Calculated properties

| Formula | Symmetry | Theory | Result |
|---|---|---|---|
| NaLi4Cu3F12 | Im-3 | r2SCAN | Cu 3d electron count per atom (filled states) 8.9; centroid of the occupied Cu 3d PDOS (EF = 0) -2.05 eV; F 2p electron count per atom (filled states) 5.7; centroid of the occupied F 2p PDOS (EF = 0) -3.42 eV |
| Ag2HgGeTe4 | I-42m | r²SCAN+rVV10 | Ag 4d electron count per atom (filled states) 9.9; centroid of the occupied Ag 4d PDOS (EF = 0) -4.18 eV; Hg 5d electron count per atom (filled states) 10; centroid of the occupied Hg 5d PDOS (EF = 0) -7.20 eV; Ge 4s electron count per atom (filled states) 1.4; centroid of the occupied Ge 4s PDOS (EF = 0) -9.73 eV |
| β-TeO2 | Pbca | r²SCAN+rVV10 | Te 5s electron count per atom (filled states) 1.5; tellurium 5s band centre (filled states only, valence band top at zero) -8.86 eV; Te 5p electron count per atom (filled states) 1.9; tellurium 5p band centre (filled states only, valence band top at zero) -4.69 eV; O 2p electron count per atom (filled states) 4.9; oxygen 2p band centre (filled states only, valence band top at zero) -3.25 eV |
| Zr4RhCu | P4/mmm, #123 | r2SCAN | Zr 4d electron count per atom (filled states) 3.1; centroid of the occupied Zr 4d PDOS (EF = 0) -1.70 eV; Rh 4d electron count per atom (filled states) 8.3; centroid of the occupied Rh 4d PDOS (EF = 0) -3.06 eV; Cu 3d electron count per atom (filled states) 9.7; centroid of the occupied Cu 3d PDOS (EF = 0) -3.30 eV |
| C8H12N2O3 | P2_1, #4 | r²SCAN+rVV10 | N 2p electron count per atom (filled states) 3.6; nitrogen 2p band centre (filled states only, valence band top at zero) -5.67 eV |
| BaMgAl | Pnma, #62 | r2SCAN | Ba 5p electron count per atom (filled states) 6.0; centroid of the occupied Ba 5p PDOS (EF = 0) -13.84 eV; Al 3p electron count per atom (filled states) 3.4; centroid of the occupied Al 3p PDOS (EF = 0) -1.11 eV |
| CaMn2(P2O7)2 | P1 | r²SCAN+U | Mn 3d electron count per atom (filled states) 4.9; manganese 3d band centre (filled states only, valence band top at zero) -3.41 eV; P 3p electron count per atom (filled states) 1.1; phosphorus 3p band centre (filled states only, valence band top at zero) -5.62 eV; O 2p electron count per atom (filled states) 5.1; oxygen 2p band centre (filled states only, valence band top at zero) -3.21 eV |
| ZnMnTeSe | R3m | r²SCAN+rVV10 | Te 5p electron count per atom (filled states) 5.1; tellurium 5p band centre (filled states only, valence band top at zero) -2.30 eV; Se 4p electron count per atom (filled states) 5.1; selenium 4p band centre (filled states only, valence band top at zero) -2.95 eV |
| Cu2TaGe | P4/mmm, #123 | r2SCAN | Cu 3d electron count per atom (filled states) 9.7; centroid of the occupied Cu 3d PDOS (EF = 0) -3.35 eV; Ta 5d electron count per atom (filled states) 4.4; centroid of the occupied Ta 5d PDOS (EF = 0) -2.88 eV; Ge 4s electron count per atom (filled states) 1.4; centroid of the occupied Ge 4s PDOS (EF = 0) -9.73 eV |
| GaCr3N2 | Cmcm | r2SCAN | Ga 4s electron count per atom (filled states) 1.1; centroid of the occupied Ga 4s PDOS (EF = 0) -7.13 eV; Ga 4p electron count per atom (filled states) 2.3; centroid of the occupied Ga 4p PDOS (EF = 0) -4.02 eV; Cr 3d electron count per atom (filled states) 4.6; centroid of the occupied Cr 3d PDOS (EF = 0) -3.17 eV |
| CsFeOsO6 | P312, #149 | r²SCAN+U | O 2p electron count per atom (filled states) 4.8; oxygen 2p band centre (filled states only, valence band top at zero) -2.83 eV |
| Pd8SiTe2 | C2/m | r2SCAN | Pd 4d electron count per atom (filled states) 9.3; centroid of the occupied Pd 4d PDOS (EF = 0) -3.03 eV; Si 3p electron count per atom (filled states) 2.7; centroid of the occupied Si 3p PDOS (EF = 0) -4.41 eV; Te 5s electron count per atom (filled states) 1.7; centroid of the occupied Te 5s PDOS (EF = 0) -12.81 eV |
| ScAsTe | P4/nmm, #129 | r2SCAN | Sc 3d electron count per atom (filled states) 1.9; centroid of the occupied Sc 3d PDOS (EF = 0) -2.26 eV; As 4s electron count per atom (filled states) 1.7; centroid of the occupied As 4s PDOS (EF = 0) -10.86 eV; As 4p electron count per atom (filled states) 3.5; centroid of the occupied As 4p PDOS (EF = 0) -3.33 eV |
| Hf2ON2 | P1, #1 | r2SCAN | Hf 5d electron count per atom (filled states) 1.9; hafnium 5d band centre (filled states only, valence band top at zero) -3.61 eV; O 2p electron count per atom (filled states) 4.9; oxygen 2p band centre (filled states only, valence band top at zero) -4.06 eV; N 2p electron count per atom (filled states) 4.2; nitrogen 2p band centre (filled states only, valence band top at zero) -2.50 eV |
| MgPd2Zn | P4/mmm, #123 | r2SCAN | Pd 4d electron count per atom (filled states) 9.6; centroid of the occupied Pd 4d PDOS (EF = 0) -3.36 eV; Zn 3d electron count per atom (filled states) 10; centroid of the occupied Zn 3d PDOS (EF = 0) -7.46 eV |
| Sc12Co5Bi | Immm, #71 | r2SCAN | Bi 6p electron count per atom (filled states) 4.1; centroid of the occupied Bi 6p PDOS (EF = 0) -3.30 eV |
| AgZnAl | P3m1, #156 | r2SCAN | Ag 4d electron count per atom (filled states) 9.8; centroid of the occupied Ag 4d PDOS (EF = 0) -5.58 eV; Zn 3d electron count per atom (filled states) 10; centroid of the occupied Zn 3d PDOS (EF = 0) -7.83 eV; Al 3p electron count per atom (filled states) 2.6; centroid of the occupied Al 3p PDOS (EF = 0) -4.21 eV |
| PaPu2F12 | C2/m, #12 | r²SCAN+U | Pa 6d electron count per atom (filled states) 1.3; centroid of the occupied Pa 6d PDOS (EF = 0) -6.76 eV; Pa 5f electron count per atom (filled states) 1.2; centroid of the occupied Pa 5f PDOS (EF = 0) -5.73 eV; Pu 6d electron count per atom (filled states) 1.0; centroid of the occupied Pu 6d PDOS (EF = 0) -5.95 eV |
| SrO | P6_3/mmc, #194 | r2SCAN | O 2p electron count per atom (filled states) 5.4; oxygen 2p band centre (filled states only, valence band top at zero) -0.76 eV |
| V6NiRh5 | Immm | r2SCAN | V 3d electron count per atom (filled states) 3.8; centroid of the occupied V 3d PDOS (EF = 0) -1.98 eV; Ni 3d electron count per atom (filled states) 8.8; centroid of the occupied Ni 3d PDOS (EF = 0) -2.24 eV; Rh 4d electron count per atom (filled states) 8.2; centroid of the occupied Rh 4d PDOS (EF = 0) -3.30 eV |
| Al2Te3 | Cc, #9 | r²SCAN+rVV10 | Al 3p electron count per atom (filled states) 1.8; Te 5s electron count per atom (filled states) 1.7; tellurium 5s band centre (filled states only, valence band top at zero) -11.05 eV; Te 5p electron count per atom (filled states) 4.4; tellurium 5p band centre (filled states only, valence band top at zero) -2.53 eV |
| KLaHgBr6 | P-31c, #163 | r²SCAN+rVV10 | K 3p electron count per atom (filled states) 6.0; potassium 3p band centre (filled states only, valence band top at zero) -11.74 eV; La 5d electron count per atom (filled states) 1.6; La 4f electron count per atom (filled states) 0.2; lanthanum 4f band centre (filled states only, valence band top at zero) -0.73 eV; Hg 5d electron count per atom (filled states) 10 |
| Ho7Co4InGe12 | P4/m, #83 | r2SCAN | Ho 5d electron count per atom (filled states) 2.2; centroid of the occupied Ho 5d PDOS (EF = 0) -2.87 eV; Co 3d electron count per atom (filled states) 8.0; centroid of the occupied Co 3d PDOS (EF = 0) -1.77 eV; In 5s electron count per atom (filled states) 1.0; centroid of the occupied In 5s PDOS (EF = 0) -6.19 eV |
| C14H17NO3 | Cc, #9 | r²SCAN+rVV10 | N 2p electron count per atom (filled states) 3.6; nitrogen 2p band centre (filled states only, valence band top at zero) -6.35 eV |
| double perovskite Sr2GdRuO6 | - | r2SCAN | O 2p electron count per atom (filled states) 5.0; oxygen 2p band centre (filled states only, valence band top at zero) -2.51 eV |
| Ba2GeP2 | P2_1/c, #14 | r²SCAN+rVV10 | Ba 5p electron count per atom (filled states) 6.0; barium 5p band centre (filled states only, valence band top at zero) -13.25 eV; Ge 4s electron count per atom (filled states) 1.4; germanium 4s band centre (filled states only, valence band top at zero) -8.99 eV; Ge 4p electron count per atom (filled states) 2.9; P 3p electron count per atom (filled states) 4.5 |
| NiTi3Te6 | R-3, #148 | r2SCAN | Te 5p electron count per atom (filled states) 4.4; centroid of the occupied Te 5p PDOS (EF = 0) -3.30 eV |
| Au2ZrGe | P4/mmm, #123 | r2SCAN | Ge 4p electron count per atom (filled states) 3.0; centroid of the occupied Ge 4p PDOS (EF = 0) -3.16 eV |
| Hf2Pd4In3 | P-3m1, #164 | r2SCAN | In 5p electron count per atom (filled states) 2.3; centroid of the occupied In 5p PDOS (EF = 0) -3.49 eV |
| Sc3RhGa5 | P-62m, #189 | r2SCAN | Ga 4p electron count per atom (filled states) 2.4; centroid of the occupied Ga 4p PDOS (EF = 0) -3.00 eV |
| Pt2ZnAl | P4/mmm, #123 | r2SCAN | Pt 5d electron count per atom (filled states) 9.1; centroid of the occupied Pt 5d PDOS (EF = 0) -4.25 eV; Zn 3d electron count per atom (filled states) 10; centroid of the occupied Zn 3d PDOS (EF = 0) -7.97 eV; Al 3p electron count per atom (filled states) 2.4; centroid of the occupied Al 3p PDOS (EF = 0) -5.22 eV |
| CuFe2Rh3S8 | R3m, #160 | r2SCAN | S 3p electron count per atom (filled states) 4.6; sulfur 3p band centre (filled states only, valence band top at zero) -3.97 eV |